When CaMgPd$_2$Si$_2$ [#164] (constrained to the CaMgPd$_2$Ga$_2$ lattice) is calculated with DFT (PBEsol), the ρλ product along [001] is 26.77 10⁻¹⁶ Ω m².
We ran DFT (r2SCAN) on CaAg2Si2 [I4/mmm] and found that its ρλ product along [001] is 11.74 10⁻¹⁶ Ω m².
When LaNi$_2$P$_2$ [#139] (at 5 GPa) is calculated with DFT (PBEsol), the ρλ product along [001] is 12.30 10⁻¹⁶ Ω m².
We ran DFT (PBEsol) on SrCaCu$_2$Ga$_2$ [#164] and found that its ρλ product along [001] is 19.98 10⁻¹⁶ Ω m².
We ran DFT (r2SCAN) on MgYZnGe$_2$ [#156] and found that its ρλ product along [001] is 15.28 10⁻¹⁶ Ω m².
We ran DFT (r2SCAN) on Hf$_4$Mo [#166] and found that its ρλ product along [001] is 16.94 10⁻¹⁶ Ω m².
We ran DFT (r2SCAN) on ScSi$_2$ (scandium disilicide) [#141] (constrained to the YSi$_2$ lattice) and found that its ρλ product along [001] is 10.28 10⁻¹⁶ Ω m².
We ran DFT (PBEsol) on Hf$_3$C$_2$ [#166] and found that its ρλ product along [001] is 28.41 10⁻¹⁶ Ω m².
We ran DFT (r2SCAN) on Zr$_2$AgAl$_3$ [#166] and found that its ρλ product along [001] is 20.92 10⁻¹⁶ Ω m².
We ran DFT (PBEsol) on LaPt2CuSi2 [P-3m1] and found that its ρλ product along [001] is 18.69 10⁻¹⁶ Ω m².
We ran DFT (r2SCAN) on TaW2Mo3 [P4/mmm] and found that its ρλ product along [001] is 8.689 10⁻¹⁶ Ω m².
When SrAu$_2$AgZn$_2$ [#164] is calculated with DFT (r2SCAN), the ρλ product along [001] is 26.81 10⁻¹⁶ Ω m².
When PdNiGe [#129] is calculated with DFT (r2SCAN), the ρλ product along [001] is 31.63 10⁻¹⁶ Ω m².
When Hf2CoPdGe2 [P3m1] is calculated with DFT (PBEsol) (remark: doubtful: two programs disagree under PBEsol), the ρλ product along [001] is 68.35 10⁻¹⁶ Ω m².
When CaNi$_2$Ge$_2$ [#139] is calculated with DFT (r2SCAN), the ρλ product along [001] is 11.67 10⁻¹⁶ Ω m².
When Pt$_2$CuAl$_2$ [#156] is calculated with DFT (r2SCAN), the ρλ product along [001] is 15.68 10⁻¹⁶ Ω m².
We ran DFT (r2SCAN) on BaYPd$_2$Ga$_2$ [#164] and found that its ρλ product along [001] is 32.49 10⁻¹⁶ Ω m².
We ran DFT (PBEsol) on BaY [#194] and found that its ρλ product along [001] is 21.90 10⁻¹⁶ Ω m².
When CaZrTiPt$_2$ [#119] is calculated with DFT (r2SCAN), the ρλ product along [001] is 14.36 10⁻¹⁶ Ω m².
We ran DFT (PBEsol) on Au3ZnAl2 [P4/mmm] (on the lattice of Ni3ZnAl2) and found that its ρλ product along [001] is 9.751 10⁻¹⁶ Ω m².
When LaZrCu$_2$Ga$_2$ [#187] is calculated with DFT (PBEsol), the ρλ product along [001] is 15.20 10⁻¹⁶ Ω m², the Hill-averaged Poisson ratio is 0.289, the polycrystalline longitudinal sound velocity is 4.678 km s⁻¹, the isotropic aggregate V$_S$ is 2.548 km s⁻¹ and the Θ$_D$ (elastic) is 318.4 K.
When CaRh$_3$GaGe [#187] is calculated with DFT (PBEsol), the ρλ product along [001] is 5.122 10⁻¹⁶ Ω m², the Hill-averaged Poisson ratio is 0.281, the polycrystalline longitudinal sound velocity is 5.558 km s⁻¹, the isotropic aggregate V$_S$ is 3.070 km s⁻¹ and the Θ$_D$ (elastic) is 397.4 K.
When BaPt$_2$As$_2$ [#139] is calculated with DFT (PBEsol), the ρλ product along [001] is 17.96 10⁻¹⁶ Ω m², the Hill-averaged Poisson ratio is 0.315, the polycrystalline longitudinal sound velocity is 3.805 km s⁻¹, the isotropic aggregate V$_S$ is 1.978 km s⁻¹ and the Θ$_D$ (elastic) is 239.2 K.
We ran DFT (r2SCAN) on ZrAlSe [#129] and found that its ρλ product along [001] is 64.46 10⁻¹⁶ Ω m².